First-principles data

Crystal  System  Method  Remark  Result
gaseous SeMe(SH)⁻  doublet, anion of: methyl(sulfanyl)selenium  ωB97X-D3(BJ)  -  Hirshfeld charge on Se -0.34 e; Hirshfeld charge of the methyl ligand -0.15 e; Hirshfeld partial charge of the hydrosulfido ligand -0.50 e; net Hirshfeld spin population at the Se site 0.54; CH3 spin population (Hirshfeld) 0.03; Hirshfeld spin population on the sulfanyl ligand 0.43
gaseous SeF6⁺  doublet, in loosely held pieces, cation of: selenium hexafluoride  ωB97X-D3(BJ)  -  Hirshfeld charge on Se 0.91 e; minimum Hirshfeld charge on a single F atom -0.02 e; highest Hirshfeld charge on any F atom 0.15 e; net Hirshfeld spin population at the Se site 0.00; min. Hirshfeld spin on one F atom 0.00; highest Hirshfeld-partitioned spin population at a single F center 0.99
gaseous SeF2⁻  doublet, anion of: selenium difluoride  ωB97X-D3(BJ)  -  Hirshfeld charge on Se -0.16 e; Hirshfeld charge on each F atom -0.42 e; net Hirshfeld spin population at the Se site 0.86; unpaired spin population on each fluorine from Hirshfeld analysis 0.07
gaseous Se(SiMe3)2⁺  doublet, cation of: bis(trimethylsilyl)selenium  ωB97X-D3(BJ)  -  Hirshfeld charge on Se 0.21 e; Hirshfeld charge on each trimethylsilyl ligand 0.39 e; net Hirshfeld spin population at the Se site 0.86; Hirshfeld spin population on each trimethylsilyl ligand 0.07
gaseous SeHMe⁺  doublet, cation of: hydrido(methyl)selenium  ωB97X-D3(BJ)  -  Hirshfeld charge on Se 0.62 e; q_Hirshfeld(terminal H on central Se) 0.13 e; Hirshfeld charge of the methyl ligand 0.26 e; net Hirshfeld spin population at the Se site 0.89; net Hirshfeld spin population at the lone H ligand of the central Se 0.02; CH3 spin population (Hirshfeld) 0.09
gaseous SeO2(OH)  name: hydroxodioxoselenium  ωB97X-D3(BJ)  -  Hirshfeld charge on Se 0.64 e; lowest net charge from Hirshfeld population analysis on any single-atom O ligand of the central Se -0.32 e; highest net Hirshfeld charge among O atoms bonded only to the central Se -0.28 e; Hirshfeld (stockholder) charge of coordinated OH -0.04 e; net Hirshfeld spin population at the Se site 0.29; minimum Hirshfeld spin population on a terminal O atom bonded to the central Se 0.28
gaseous SeCl4  name: selenium tetrachloride  ωB97X-D3(BJ)  -  Hirshfeld charge on Se 0.49 e; minimum Hirshfeld charge on a single Cl atom -0.25 e; highest Hirshfeld charge on any Cl atom 0.00 e
gaseous SeH(iPr)⁻  doublet, in loosely held pieces, anion of: hydrido(isopropyl)selenium  ωB97X-D3(BJ)  the ion is at best metastable  Hirshfeld charge on Se -0.80 e; net Hirshfeld spin population at the Se site 0.01
gaseous SeCl4⁻  doublet, anion of: selenium tetrachloride  ωB97X-D3(BJ)  -  Hirshfeld charge on Se 0.29 e; Hirshfeld charge on each Cl atom -0.32 e; net Hirshfeld spin population at the Se site 0.48; unpaired spin population on each chlorine from Hirshfeld analysis 0.13
gaseous SeOBr⁻  triplet, anion of: bromooxoselenium  ωB97X-D3(BJ)  a ground state's spin is unsure  Hirshfeld charge on Se 0.13 e; Hirshfeld charge on O -0.36 e; Hirshfeld charge on Br -0.77 e; net Hirshfeld spin population at the Se site 1.28; net Hirshfeld spin population at the O site 0.67; net Hirshfeld spin population at the Br site 0.05
gaseous Se(OEt)2  name: diethoxoselenium  ωB97X-D3(BJ)  -  Hirshfeld charge on Se 0.21 e; Hirshfeld charge on each ethoxo ligand -0.11 e
gaseous Se(SiH3)  name: (silyl)selenium  ωB97X-D3(BJ)  -  Hirshfeld charge on Se -0.07 e; Hirshfeld (stockholder) charge q on the silyl ligand 0.07 e; net Hirshfeld spin population at the Se site 0.91; Hirshfeld spin population on the SiH₃ ligand 0.09
gaseous Se(SH)⁻  singlet, anion of: (sulfanyl)selenium  ωB97X-D3(BJ)  -  Hirshfeld charge on Se -0.70 e; Hirshfeld partial charge of the hydrosulfido ligand -0.30 e
gaseous SeOF4⁻  doublet, anion of: tetrafluorooxoselenium  ωB97X-D3(BJ)  -  Hirshfeld charge on Se 0.55 e; Hirshfeld charge on O -0.43 e; Hirshfeld charge on each F atom -0.28 e; net Hirshfeld spin population at the Se site 0.35; net Hirshfeld spin population at the O site 0.02; unpaired spin population on each fluorine from Hirshfeld analysis 0.16
gaseous SeBr(NH2)⁻  doublet, in loosely held pieces, anion of: amidobromoselenium  ωB97X-D3(BJ)  -  Hirshfeld charge on Se -0.18 e; Hirshfeld charge on Br -0.81 e; net Hirshfeld spin population at the Se site 0.66; net Hirshfeld spin population at the Br site 0.00
gaseous Se(SiMe3)Cl  name: chloro(trimethylsilyl)selenium  ωB97X-D3(BJ)  -  Hirshfeld charge on Se -0.03 e; Hirshfeld charge on the trimethylsilyl ligand 0.14 e; Hirshfeld charge on Cl -0.10 e